Calculated properties

Compound  Symmetry  System  Method  Remark  Result  measured
hexagonal La2AsSb  P6_3/mmc, hexagonal  -  HISS  -  theoretical energy band gap 0.00 eV  -
tetragonal Al5NiCo2  I4mm, tetragonal  (100) slab, 9.9 Å film  HSE12  -  N(E) within ~0.2 eV of E_F 0.240 states/eV per atom  -
orthorhombic AlTa3  Cmcm, orthorhombic  (001) slab, 4.7 Å film  DFT (r2SCAN)  -  N(E) within ~0.2 eV of E_F 1.130 states/eV per atom  -
rutile germania  -  substitutional Mo on the Ge site, 1 in 8  DFT (LDA)  doubtful: the moment doesn't fit the electron count, so bands are partly filled on this k-mesh  total magnetization of the cell 1.25 μB; maximum local spin moment 0.940 μB  -
rhombohedral SnPd2Sc2  R-3m, rhombohedral  (0001) slab, 4.9 Å film  r2SCAN+SOC  -  N(E) within ~0.2 eV of E_F 0.793 states/eV per atom  -
monoclinic Al5InP5Sb  Cm, monoclinic  -  WC  -  theoretical maximum gap around the Fermi energy 0.741 eV; theoretical energy gap between occupied and unoccupied states 0.741 eV  -
tetragonal MoTa3  I4/mmm, tetragonal  (100) slab, 9.2 Å film  DFT (PBEsol)  -  surface energy γ 2.72 J m⁻²  -
cubic GaRhV6  Pm-3, cubic  substitutional Fe on the Rh site, 1 in 4  PET-OMat-S (machine-learned potential)  -  substitutional energy 0.72 eV  -
In4RuLa  -  thin (001)-oriented layer, about 15 Å thick (on the ordered crystal's own axes), with Al for the outermost In  DFT (r2SCAN)  doubtful: the average over energy may be far from the value at the Fermi level itself, and can even change the other way  N(E) within ~0.2 eV of E_F 0.463 states/eV per atom  -
RaB2PbO6  R-3  -  hybrid DFT (HSE06)  -  theoretical maximum gap around the Fermi energy 3.441 eV; theoretical energy gap between occupied and unoccupied states 3.441 eV  -
YSc4Pd5  P4/mmm  (101) surface, 9.8 Å film  MACE-MPA-0 (machine-learned potential)  -  surface energy γ 1.34 J m⁻²  -
YScPd2Ga2  P-3m1  -  DFT (PBEsol)  -  E_f -0.89 eV/atom  -
monoclinic MoTiSeTe3  C2/m, monoclinic  two-dimensional (2D) nanosheet, 2 layers  r2SCAN+rVV10  -  energy of cleavage 0.48 J m⁻²  -
cubic CoKRb2H6  Fm-3m, cubic  (110) slab, 8.8 Å film  HISS  -  theoretical energy band gap 3.75 eV  -
tetragonal Hg3SnSe4  I-42m, tetragonal  (100) slab, 15.7 Å film  hybrid DFT (HSE06)  doubtful: it includes the strain energy of another functional's geometry  surface energy γ 0.24 J m⁻²  -
rhombohedral BiAu3Ca4  R-3m, rhombohedral  -  DFT (PBEsol)  -  c33 54.68 GPa; c44 21.48 GPa; highest Gamma-point phonon wavenumber of the calculated cell 197.9 cm^-1; Poisson's ratio (Voigt–Reuss–Hill average) 0.319; longitudinal acoustic velocity (polycrystalline average) 3.019 km/s; transverse wave speed c_T in a polycrystalline solid 1.558 km/s  -
orthorhombic CoAuNa4O5  Cmcm, orthorhombic  neutral Na-site vacancy (4-fold site), 44-atom cell  DFT (PBEsol)  -  total magnetization of the cell 15 μB; maximum local spin moment 2.607 μB  -
monoclinic Ga2Rb2As2O  C2/m, monoclinic  -  DFT (r2SCAN)  -  G_VRH 23.22 GPa; Young's modulus (Voigt–Reuss–Hill average) 56.80 GPa; Poisson's ratio (Voigt–Reuss–Hill average) 0.223; longitudinal acoustic velocity (polycrystalline average) 3.761 km/s; transverse wave speed c_T in a polycrystalline solid 2.245 km/s; Debye temperature derived from elastic moduli 254.6 K  -
TaCoGe  F-43m  Ir substituting for Co, 1 in 8  BEEF-vdW  -  substitutional energy -0.05 eV  -
SnGe3  R3m  (11-20) surface, 6.3 Å film, hydrogen-capped  DFT (LDA)  -  excess energy per unit surface area vs. the bulk and free H2 molecules 0.198 J m⁻²  -
Pt6AuIn  P4/mmm  -  WC  -  N(E) within ~0.4 eV of E_F 0.872 states/eV per atom  -
monoclinic CuLa3O6  P2/m, monoclinic  -  MACE-MPA-0+D3(BJ) (machine-learned potential)  -  bulk elastic modulus 125 GPa  -
monoclinic Sn3Sr2O8  C2/m, monoclinic  -  MACE-MPA-0 (machine-learned potential)  -  G_VRH 41.27 GPa; Young's modulus (Voigt–Reuss–Hill average) 108.9 GPa; highest Gamma-point phonon wavenumber of the calculated cell 567.4 cm^-1; Poisson's ratio (Voigt–Reuss–Hill average) 0.319; longitudinal acoustic velocity (polycrystalline average) 5.337 km/s; transverse wave speed c_T in a polycrystalline solid 2.750 km/s  -
elpasolite CrNaK2F6  -  (110) slab, 8.8 Å film  DFT (r2SCAN)  -  theoretical energy band gap 2.95 eV  -
SnPtO4  C2/m  -  rVV10  without LO-TO splitting  highest Γ-point phonon frequency 536 cm^-1  -
TaPdCu4  F-43m  -  DFT (r2SCAN)  -  unit-cell edge length a 6.746 angstrom  -
2H-tungsten disulphide  -  substitutional Se on the S site, 1 in 16  rev-vdW-DF2  -  theoretical maximum gap around the Fermi energy 0.963 eV; theoretical energy gap between occupied and unoccupied states 0.963 eV  undoped WS2 (layer-type, P63/mmc): band gap 1.35 eV
ZnTe  F-43m  P substituting for Zn, 1 in 16  DFT (LDA)  doubtful: it includes the strain energy of another functional's geometry  substitutional energy 3.49 eV  -
Ti3PdNi3P4  Pm  -  PBEsol+DMFT  -  maximum PM-phase persistent d-shell moment 0.088 μB; highest instantaneous on-site magnetic moment of the d electrons 1.610 μB; effective mass enhancement 1.185  -
alpha-copper(II) orthovanadate  -  -  r2SCAN+rVV10  -  maximum local spin moment 0.689 μB  -
M-type LuTaO4  C2/c  Co substituting for Ta, 1 in 4  hybrid DFT (HSE06)  -  substitutional energy 10.04 eV  -
tetragonal Al2ScSi  I-4m2, tetragonal  (100) slab, 3.9 Å film  r2SCAN+D3(BJ)  -  theoretical energy band gap 0.00 eV  -